First-principles data

[r2SCAN] Mn3Co4Ge (No. 229): bulk modulus = 208 GPa
[r2SCAN] Ti2Ag (I4/mmm): density = 6.60 g/cm^3, E_compound − E_competing phases = -6 meV/atom, cohesive energy per atom = 4.12 eV/atom, D(EF) = 0.54 per eV per atom